First-principles data

compound & symmetry & case & method & remark & result \\
\hline
MgCdS2 & P3m1 & +1.5% uniaxial strain along [0001] & RPBE & - & E$_{strain}$ 1.037 meV atom⁻¹; uniaxial normal stress (compression negative) 0.883 GPa \\
CdCl2 & R-3m & +2.4% uniaxial strain along [11-20], other dimensions held & PBE+D3(BJ) & - & E$_{strain}$ 1.663 meV atom⁻¹; uniaxial normal stress (compression negative) 1.212 GPa \\
GaBNAs & P$\bar{6}$m2 & +0.5% (0001) biaxial strain & PET-OMAD-S+D3(BJ) (machine-learned potential) & - & E$_{strain}$ 1.218 meV atom⁻¹; average in-plane stress (tensile positive) 2.550 GPa \\
ScInGaN3 & P3m1 & +1.5% biaxial strain in the (0001) plane & PET-MAD-S 1.6+D3(BJ) (machine-learned potential) & - & E$_{strain}$ 7.490 meV atom⁻¹; average in-plane stress (tensile positive) 7.123 GPa \\
Ag (silver) & - & -1% (001) biaxial strain & EAM (force field) & - & E$_{strain}$ 1.058 meV atom⁻¹; average in-plane stress (tensile positive) -1.025 GPa \\
LiI (lithium iodide) & Fm$\bar{3}$m & under uniaxial strain of -1% in the [001] direction & PBE & - & E$_{strain}$ 0.251 meV atom⁻¹; uniaxial normal stress (compression negative) -0.296 GPa \\
Cd2STe & P-4m2 & +1.5% biaxial strain in the (001) plane & PBE+D3(BJ) & - & E$_{strain}$ 1.368 meV atom⁻¹; average in-plane stress (tensile positive) 0.564 GPa \\
ferroselite (iron diselenide) & - & +2.4% (100) biaxial strain & PBEsol & - & E$_{strain}$ 15.85 meV atom⁻¹; average in-plane stress (tensile positive) 6.507 GPa \\
rhombohedral Sb & R-3m & +2% biaxial strain in the (0001) plane, other dimensions held & optB88-vdW & - & E$_{strain}$ 8.812 meV atom⁻¹; average in-plane stress (tensile positive) 2.105 GPa \\
fluorite-type strontium chloride & - & -1% (110) biaxial strain & PET-MAD-S 1.6 (machine-learned potential) & - & E$_{strain}$ 1.045 meV atom⁻¹; average in-plane stress (tensile positive) -0.602 GPa \\
fcc calcium & - & -3% (001) biaxial strain & MEAM (force field) & - & E$_{strain}$ 5.275 meV atom⁻¹; average in-plane stress (tensile positive) -0.697 GPa \\
bcc rubidium & - & +0.8% (001) biaxial strain & r²SCAN & doubtful: the k-mesh, or the interpolation on it, may be too coarse & E$_{strain}$ -0.058 meV atom⁻¹; average in-plane stress (tensile positive) 0.000 GPa \\
B$_{2}$NP & I$\bar{4}$2d & +1.5% (110) biaxial strain & GFN1-xTB (tight binding) & - & E$_{strain}$ 7.052 meV atom⁻¹; average in-plane stress (tensile positive) 8.462 GPa \\
3C-silicon carbide & F$\bar{4}$3m & under uniaxial strain of -1% in the [110] direction & PET-MAD-S 1.6 (machine-learned potential) & - & E$_{strain}$ 1.442 meV atom⁻¹; uniaxial normal stress (compression negative) -4.405 GPa \\
w-BN & P63mc & -3.6% biaxial strain in the (10-10) plane & PET-OMat-S (machine-learned potential) & - & E$_{strain}$ 52.30 meV atom⁻¹; average in-plane stress (tensile positive) -41.85 GPa \\
Si2N2O & Cmc21 & +1% uniaxial strain along [010] & PBEsol & - & E$_{strain}$ 0.719 meV atom⁻¹; uniaxial normal stress (compression negative) 2.125 GPa \\